Relaxed structures from a DFT study of B on C's site next to vanadium (V, which isn't a vacancy) on Si's site in SiC (P63mc); 4H polytype, on the quasi-cubic site of C and the quasi-cubic site of Si

They can include metastable forms, forms that only their symmetry keeps from distorting, and reference structures, such as a clean host or a free molecule. Many lattices were held, and may come from another functional. Learned potentials proposed many of the starting structures, and made any amorphous part.

A supercell with the defect (1 B, 79 C, 79 Si and 1 V atoms, charge -1, net moment 1 μB), relaxed in HSE06:
160
Lattice="-6.1558 10.6622 0 7.6948 -2.6655 -10.0772 -12.3116 -5.3311 0" pbc="T T T"
Si -3.061 -5.312 -10.072
Si -7.693 -2.665 -10.076
Si 4.603 -2.66 -10.074
Si -9.225 -0.02 -10.067
Si 6.144 0.016 -10.071
Si -7.681 2.674 -10.074
Si -0.009 5.306 -10.069
C -6.171 -5.3 -8.186
C -3.059 -5.296 -8.186
C -7.69 -2.666 -8.186
C -4.617 -2.662 -8.188
C -1.538 -2.651 -8.187
C 1.522 -2.664 -8.187
C 4.573 -2.668 -8.189
C -9.209 -0.033 -8.182
C -6.151 0 -8.187
C -3.078 -0.003 -8.188
C 0.001 0.004 -8.189
C 3.076 0.001 -8.188
B -10.777 2.645 -8.217
C -7.653 2.666 -8.187
C -4.602 2.664 -8.188
C -1.543 2.651 -8.187
C 1.541 2.665 -8.187
C -6.156 5.333 -8.188
C -3.084 5.328 -8.188
C -0.026 5.293 -8.185
Si -4.617 -6.195 -7.587
Si -0.009 -3.553 -7.559
Si -6.161 -3.549 -7.556
Si -3.073 -3.542 -7.558
Si -7.689 -0.899 -7.555
Si -4.618 -0.89 -7.56
Si -1.536 -0.883 -7.557
Si 1.537 -0.888 -7.56
Si 4.62 -0.893 -7.564
Si -9.2 1.758 -7.573
Si -6.14 1.779 -7.558
Si -3.075 1.77 -7.558
Si 0.002 1.778 -7.559
Si 3.08 1.778 -7.561
Si -7.698 4.441 -7.562
Si -4.619 4.441 -7.56
Si -1.548 4.427 -7.559
Si 1.539 4.448 -7.562
Si -3.096 7.109 -7.56
Si -0.036 7.087 -7.571
C -7.692 -6.223 -5.667
C -9.233 -3.554 -5.665
C -6.157 -3.552 -5.659
C -3.079 -3.549 -5.662
C -10.774 -0.884 -5.665
C -7.692 -0.893 -5.659
C -4.619 -0.89 -5.665
C -1.538 -0.886 -5.659
C 1.537 -0.888 -5.662
C -12.333 1.764 -5.654
C -9.216 1.767 -5.654
C -6.15 1.775 -5.661
C -3.079 1.774 -5.662
C 0 1.778 -5.661
C -7.697 4.441 -5.663
C -4.621 4.441 -5.663
C -1.547 4.439 -5.665
C -10.773 4.455 -5.664
C -6.161 7.108 -5.662
C -3.087 7.106 -5.664
Si -10.774 2.663 -5.076
Si -6.151 -5.332 -5.044
Si -10.771 -2.657 -5.046
Si -7.693 -2.666 -5.037
Si -4.618 -2.665 -5.039
Si -1.542 -2.664 -5.039
Si -9.23 0.003 -5.04
Si -6.156 0 -5.04
Si -3.081 -0.002 -5.043
Si 0.002 0.003 -5.03
Si 3.085 -0.002 -5.047
Si -7.693 2.662 -5.04
Si -4.616 2.665 -5.038
Si -1.54 2.669 -5.043
Si -9.238 5.332 -5.044
Si -6.16 5.331 -5.04
Si -3.08 5.332 -5.041
Si -0.006 5.332 -5.04
Si -4.619 7.996 -5.04
Si -1.541 7.992 -5.04
C -9.224 -5.335 -3.163
C -10.77 -2.654 -3.163
C -3.087 -0.005 -3.16
C -10.773 2.664 -3.165
C -1.54 2.674 -3.16
C -12.31 5.33 -3.151
C -9.233 5.33 -3.151
C -3.078 5.333 -3.152
C -7.699 7.994 -3.153
C -4.614 7.995 -3.154
C -7.695 -2.667 -3.147
C -4.618 -2.666 -3.148
C -12.313 -0.003 -3.149
C -9.233 0 -3.149
C -6.158 -0.001 -3.15
C 0.001 0.003 -3.128
C -13.854 2.667 -3.149
C -7.691 2.668 -3.148
C -4.616 2.666 -3.148
C -6.155 5.332 -3.149
Si -10.744 -4.424 -2.529
Si -7.69 -4.445 -2.519
Si -12.31 -1.777 -2.519
Si -9.232 -1.772 -2.517
Si -6.156 -1.777 -2.519
Si -3.077 -1.777 -2.518
Si -13.85 0.89 -2.521
Si -10.773 0.891 -2.526
Si -7.696 0.891 -2.521
Si -4.62 0.888 -2.518
Si -1.562 0.904 -2.528
Si -15.39 3.557 -2.519
Si -12.308 3.552 -2.527
Si -9.237 3.551 -2.527
Si -6.154 3.556 -2.518
Si -3.076 3.559 -2.518
Si -10.77 6.217 -2.521
Si -7.696 6.216 -2.516
Si -4.614 6.22 -2.517
Si -6.156 8.867 -2.514
C -10.664 -4.369 -0.675
C -1.641 0.961 -0.668
C -12.31 -1.772 -0.622
C -9.22 -1.752 -0.623
C -6.154 -1.775 -0.623
C -13.849 0.892 -0.623
C -10.774 0.891 -0.626
C -7.696 0.896 -0.625
C -4.636 0.888 -0.624
C -9.238 3.546 -0.627
C -15.388 3.557 -0.622
C -12.308 3.554 -0.626
C -6.156 3.555 -0.623
C -3.085 3.571 -0.625
C -13.828 6.22 -0.623
C -10.765 6.218 -0.624
C -7.705 6.197 -0.623
C -4.606 6.204 -0.623
C -6.153 8.755 -0.644
C -9.232 8.885 -0.623
V 0 0 -0.136
Si -7.694 -2.664 -0.002
Si -12.312 0.001 -0.003
Si -9.232 0.012 -0.002
Si -6.166 0.001 -0.001
Si -13.85 2.668 -0.002
Si -10.775 2.662 -0.003
Si -7.695 2.668 -0.004
Si -4.617 2.666 -0.002
Si -12.301 5.33 -0.002
Si -9.237 5.318 -0.001
Si -6.154 5.329 -0.001
Si -10.772 7.996 -0.001
